{"formula": "ordered In₀.₅Al₀.₅Cl₃", "sg": "#5", "xc": "PET-MAD-S 1.6+D3(BJ) (machine-learned potential)", "remark": "without LO-TO splitting", "highest zone-center phonon frequency [cm-1]": 374}
{"formula": "yttrium oxytelluride", "sg": "#139", "xc": "r²SCAN", "remark": "without LO-TO splitting", "highest zone-center phonon frequency [cm-1]": 516}
{"formula": "V₁₂Cu₃Ni", "sg": "#139", "xc": "GGA-PBEsol", "remark": "without LO-TO splitting", "highest zone-center phonon frequency [cm-1]": 342}
{"formula": "KYHfTiO₆", "sg": "#216", "xc": "MACE-MPA-0 (machine-learned potential)", "remark": "without LO-TO splitting", "highest zone-center phonon frequency [cm-1]": 867}
{"formula": "YAgAl", "sg": "#62", "xc": "PET-OMat-S (machine-learned potential)", "remark": "without LO-TO splitting", "highest zone-center phonon frequency [cm-1]": 273}
{"formula": "KAg₂PO₄", "sg": "#121", "xc": "MACE-MPA-0 (machine-learned potential)", "remark": "without LO-TO splitting", "highest zone-center phonon frequency [cm-1]": 913}
{"formula": "Co₇Ga", "sg": "#139", "xc": "r²SCAN", "remark": "doubtful; without LO-TO splitting", "highest zone-center phonon frequency [cm-1]": 282}
{"formula": "UPdSb₂", "sg": "#129", "xc": "PET-OMat-S (machine-learned potential)", "remark": "not the ground state; without LO-TO splitting", "highest zone-center phonon frequency [cm-1]": 164}
{"formula": "Pd₂CuSn", "sg": "#123", "case": "external pressure of 6 GPa", "xc": "SevenNet-l3i5 (machine-learned potential)", "remark": "without LO-TO splitting", "highest zone-center phonon frequency [cm-1]": 200}
{"formula": "C4H12I4N2", "sg": "P-1", "case": "at 8 GPa", "xc": "r²SCAN", "remark": "without LO-TO splitting", "highest zone-center phonon frequency [cm-1]": 3241}
{"formula": "LaH₂Br", "sg": "#166", "xc": "rev-vdW-DF2", "remark": "without LO-TO splitting", "highest zone-center phonon frequency [cm-1]": 1101}
{"formula": "Pb₃SnHg₂Te₆", "sg": "#156", "xc": "PET-OMat-S (machine-learned potential)", "remark": "without LO-TO splitting", "highest zone-center phonon frequency [cm-1]": 118}
{"formula": "Mg₄Au₃Pb", "sg": "#166", "xc": "GGA-PBEsol", "remark": "without LO-TO splitting", "highest zone-center phonon frequency [cm-1]": 240}
{"formula": "BaLaNS", "sg": "#29", "xc": "MACE-MPA-0 (machine-learned potential)", "remark": "without LO-TO splitting", "highest zone-center phonon frequency [cm-1]": 460}
{"formula": "C₈H₂₀AsLiO₄", "sg": "#15", "case": "external pressure of 9 GPa", "xc": "rVV10", "remark": "without LO-TO splitting", "highest zone-center phonon frequency [cm-1]": 3124}
{"formula": "ScZrSnN", "sg": "P-6m2", "xc": "MACE-MPA-0 (machine-learned potential)", "remark": "without LO-TO splitting", "highest zone-center phonon frequency [cm-1]": 435}
{"formula": "LuHgSn2", "sg": "P4/nmm", "xc": "GGA-PBEsol", "remark": "without LO-TO splitting", "highest zone-center phonon frequency [cm-1]": 143}
{"formula": "Ru₃Pd₃Al₅Sn", "sg": "#35", "xc": "PET-OMAD-S (machine-learned potential)", "remark": "without LO-TO splitting", "highest zone-center phonon frequency [cm-1]": 376}
{"formula": "Hg3MgSTe3", "sg": "R3m", "xc": "MACE-MPA-0 (machine-learned potential)", "remark": "without LO-TO splitting", "highest zone-center phonon frequency [cm-1]": 250}
{"formula": "RaMgBiH", "sg": "#156", "xc": "PET-MAD-S 1.6 (machine-learned potential)", "remark": "without LO-TO splitting", "highest zone-center phonon frequency [cm-1]": 1047}
{"formula": "RbTl₃I₄", "sg": "#65", "xc": "GGA-PBEsol", "remark": "without LO-TO splitting", "highest zone-center phonon frequency [cm-1]": 86}
{"formula": "BaMgAuSi₂", "sg": "#119", "xc": "MACE-MPA-0 (machine-learned potential)", "remark": "without LO-TO splitting", "highest zone-center phonon frequency [cm-1]": 338}
{"formula": "Zr₃Ti₃Sn₂Pb", "sg": "#189", "xc": "GGA-PBEsol", "remark": "without LO-TO splitting", "highest zone-center phonon frequency [cm-1]": 273}
{"formula": "ordered AuMg₀.₅Zn₀.₅", "sg": "#123", "xc": "SevenNet-l3i5 (machine-learned potential)", "remark": "without LO-TO splitting", "highest zone-center phonon frequency [cm-1]": 233}